Within DFT-LDA, SrH₂PbO₂Br₂ in Cm is found to have a computed band gap of 3.0 eV.

Within DD-r2SCANH, Na5PuO6 in C2/m is found to have a computed widest gap near the Fermi level of 4.882 eV, a computed gap between filled and empty levels of 4.882 eV and a largest spin moment on one atom of 1.599 μB.

Within DFT (PBEsol), Zn_Cu in CuSbF₆ in P3̄1c (sublattice concentration 1/6) is found to have a density of states within about 0.4 eV of the Fermi level of 0.202 states/eV per atom.

Within MACE-MPA-0 (machine-learned potential), CsAuO in I4/mmm is found to have a bulk modulus of 23 GPa.

Ta2Nb2W5 in Immm was studied in r2SCAN+D3(BJ)-ATM, where its density of states within about 0.4 eV of the Fermi level equals 0.634 states/eV per atom and its energy of mixing from Nb4W5 and Ta4W5 in the I4/mmm structure equals 0.853 meV/atom.

Within DFT (PBEsol), substitutional vanadium on the tellurium site in a sheet of Ti₂TeSe₆ (sublattice concentration 1/5) is found to have a net spin moment of the cell of 1 μB and a largest spin moment on one atom of 0.965 μB.

Pt_Ir in A15 Nb₃Ir (sublattice concentration 1/8) was studied in LDA (VWN), where its density of states within about 0.4 eV of the Fermi level equals 0.820 states/eV per atom.

ordered Mg₀.₃₇₅Cd₀.₃₇₅Zn₀.₂₅S in P4̄ was studied in r2SCAN meta-GGA, where its lattice constant a equals 5.672 Å and its lattice constant c equals 11.34 Å.

La₃Li₃Bi₄ in I4̄3d was studied in SCAN+rVV10, where its formation energy equals -0.9 eV/atom.

Be_Mg in orthorhombic MgSiN₂ (sublattice concentration 1/8) was studied in DFT-LDA (remark: doubtful: it includes the strain energy of another functional's geometry), where its substitution energy equals 0.5 eV.

The (11-20) surface of CoCu5Al in R3m (3.8 Å film) was studied in r2SCAN+rVV10, where its work function equals 4.6 eV.

Within MACE-MPA-0 (machine-learned potential), Rb2InBiI6 in R3 is found to have a formation energy of -1.1 eV/atom.

HfMnPd₁₄ in P4/mmm was studied in DFT (PBEsol), where its lattice constant a equals 5.505 Å and its lattice constant c equals 7.794 Å.

Neutral Pᵢ in MnCoP₆ in C2/m (cell size N_atoms = 32) was studied in HSE06 hybrid DFT, where its density of states within about 0.4 eV of the Fermi level equals 0.123 states/eV per atom, its spin polarisation near the Fermi level equals -51.46 %, its net spin moment of the cell equals 4.985 μB and its largest spin moment on one atom equals 2.954 μB.

Within HSE06 hybrid DFT, Re_Ga in Ga₂Te₅ in I4/m (sublattice concentration 1/8) is found to have a lattice constant a of 8.119 Å, a lattice constant c of 6.956 Å, a mean distance from the doped site to its 4 nearest neighbours of 2.576 Å and a change in volume per atom of 0.427 %.

Neutral V_Sn (site 2 of 2) in TaSn₄Se₁₀ in P3̄m1 (45-atom supercell, referenced to the pure elements) was studied in MACE-MPA-0 (machine-learned potential) (remark: doubtful: it includes the strain energy of another functional's geometry), where its formation energy equals 2.0 eV.

Within r2SCAN meta-GGA, neutral Heᵢ in CsCr₅S₈ in C2/m (cell size N_atoms = 28) (remark: not the ground state) is found to have a net spin moment of the cell of 30 μB and a largest spin moment on one atom of 2.932 μB.

A 2D sheet of CdI₂ in P3̄m1 (1 layer thick) was studied in HSE06+D3, where its mean distance to the nearest neighbour equals 3.005 Å, its height between the outermost atoms equals 3.429 Å and its lattice constant a equals 4.274 Å.

A thin (100)-oriented layer of BaMgIn₃ (thickness ≈ 7 Å, Tl substituted for the outermost In) was studied in DFT (PBEsol), where its density of states within about 0.2 eV of the Fermi level equals 0.744 states/eV per atom.

Within DFT (PBEsol), the (100) surface of RbBaBr3 in Pmmn (9.8 Å film) is found to have an ionization potential of 5.9 eV.

Neutral V_Sn (site 1 of 2) in ordered Sn₀.₁₂₅Ge₀.₈₇₅ in Pm (cell size N_atoms = 32) was studied in r2SCAN meta-GGA, where its mean outward shift of the defect site's first shell of neighbours equals -0.235 Å and its largest shift of a host atom equals 0.412 Å.

CdHg2SeTe2 in Cmc21 was studied in r2SCAN meta-GGA (remark: doubtful: the gap is so narrow that the bands may be crossed or inverted), where its computed band gap equals 0.0 eV.

a (100)-oriented LaCo₂P₂ surface in P4/nmm (slab thickness = 8.0 Å) was studied in r2SCAN meta-GGA, where its mean distance to the nearest neighbour equals 2.330 Å, its distance between the film's outermost nuclei equals 6.470 Å and its shortest distance between two atoms equals 2.159 Å.

a (100)-oriented SrPt₂CuGa surface in I4̄m2 (slab thickness = 6.3 Å) was studied in r2SCAN+SOC (remark: doubtful: it includes the strain energy of another functional's geometry), where its surface energy equals 1.1 J/m2.

A 2D sheet of ordered SnS₁.₅Te₀.₅ in Pmc2₁ (1 layer thick) was studied in DFT-LDA, where its density of states within about 0.2 eV of the Fermi level equals 0.153 states/eV per atom.

Within DFT (PBEsol), LaZrAs in P4/nmm is found to have a density of states within about 0.2 eV of the Fermi level of 0.810 states/eV per atom.

Within TASK, LaCuSO in R3m is found to have a median energy of the optical transitions of 7.236 eV.

Rb₂Co₂NiS₄ in Fmmm was studied in HSE12s, where its largest spin moment on one atom equals 1.104 μB.

a (110)-oriented Mg₄In₂N surface in I4₁/amd (slab thickness = 7.7 Å) was studied in HISS, where its work function equals 3.7 eV.

Ag₃VTe₄ in P4̄3m was studied in r2SCAN meta-GGA, where its formation energy equals -0.2 eV/atom.

The (010) surface of Mg2Nb2O7 in C2/m (8.7 Å film) was studied in optPBE-vdW, where its electron affinity equals 3.4 eV.

YAu4 in C2/m was studied in HSE06 hybrid DFT, where its computed band gap equals 0.0 eV.